Simulation summary

Within rev-vdW-DF2, Cu5 cluster on H-terminated Si(110) (one H per top Si atom) (lowest form found, unreacted with the surface) (remark: the same calculation in r2SCAN+rVV10 missed its lab check; a larger cell may hold a lower, longer shape; rests on an intact structure that is metastable against reacting with the surface) is found to have an island binding energy per atom with respect to well-separated adatoms (> 0 if bound) of 0.74 eV, a reaction energy for cluster(N) → cluster(N−1) + isolated adatom, all adsorbed of 0.67 eV, a formation energy per atom relative to the bulk metal of 1.52 eV, an E_b = (E_slab + n E_atom − E_cluster/slab)/n of 2.08 eV and a dissociation energy into adsorbed 3-atom and 2-atom clusters of 1.19 eV. Within harmonic transition-state theory on RPBE//rev-vdW-DF2, decomposition of adsorbed Al(CH2CHCH2)Cl2 to adsorbed AlCl2 and adsorbed CH2CHCH2 on Al/Ni-terminated NiAl(110) is found to have a log10 k_fwd (s⁻¹) at 200 °C of 7.9, a log10 k_fwd (s⁻¹) at 300 °C of 8.7, a log10 k_fwd (s⁻¹) at 400 °C of 9.2, a log10 k_b (s⁻¹ per site, unit coverages) at 300 °C of 9.7 and a log10 of the reaction probability per gas-surface collision at 300 °C of -4.9.